Calculated properties

According to r2SCAN, RbCdSbCl6 [P312, no. 149] ((0001) biaxial strain, ε = +1.2%) has an energy difference ΔE with respect to the unstrained lattice of 0.844 meV per atom and an average in-plane normal stress (+ tensile, − compressive) of 0.356 GPa. According to PET-OMat-S (machine-learned potential), Sc2GeO5 [C2/c, no. 15] (+1% uniaxial deformation along [010]) has an energy difference ΔE with respect to the unstrained lattice of 0.697 meV per atom and a uniaxial stress (+ tensile, − compressive) of 1.719 GPa. According to SevenNet-l3i5 (machine-learned potential), TiRh7 [Fm-3m, no. 225] ((110) biaxial strain, ε = -2%) has an energy difference ΔE with respect to the unstrained lattice of 15.36 meV per atom and an average in-plane normal stress (+ tensile, − compressive) of -8.689 GPa. At the TM level, rock-salt SnTe [Fm-3m] (+0.5% uniaxial strain along [111]) shows an energy difference ΔE with respect to the unstrained lattice of 0.016 meV per atom and a uniaxial stress (+ tensile, − compressive) of 0.185 GPa.